Calculated properties

gas-phase dissociative electron attachment e⁻ + SiH(OMe)3 → SiH(OMe)2⁻ + OCH3
functional: B2GP-PLYP-D3(BJ)//ωB97X-D3(BJ)
remark: not checked against measurements
thermochemical threshold energy at 0 K: 4.04 eV